{"formula": "a-InGaZnO4 at a low density of 5.53 g/cm³", "case": "O atom (bonded to 3 Ga; 2.75 Å from the defect) at an O vacancy (charge +2; the missing O was bonded to 2 Ga and 2 Zn; nearest metals Zn at 2.1 Å, Ga at 2.3 Å, Ga at 2.4 Å, Zn at 2.4 Å and Ga at 2.9 Å)", "xc": "r2SCAN", "remark": "such values missed their lab check; a learned potential made the glass", "C_Q(¹⁷O) [MHz]": 5.81, "EFG asymmetry parameter η": 0.61}